DFT results

With rev-vdW-DF2, we obtain for the reaction CH3N* → CH3* + N* on Mo(111) a TS C···N distance (bond cleavage) of 1.94 Å, a modulus of the imaginary harmonic frequency of the transition structure on a rigid slab of 556 cm⁻¹, a net Bader charge of the adsorbate at the transition state of -1.19 e and a zero-point vibrational energy correction to the forward reaction barrier of -0.09 eV. With rev-vdW-DF2, we obtain for CH2C(CH2)NCCH2* → CH2C(CH2)N* + CH2C* on Al-terminated θ-CuAl2(001) a TS C···N distance (bond cleavage) of 2.14 Å, a modulus of the imaginary harmonic frequency of the transition structure on a rigid slab of 226 cm⁻¹, a net Bader charge of the adsorbate at the transition state of -3.62 e and a zero-point vibrational energy correction to the forward reaction barrier of -0.10 eV.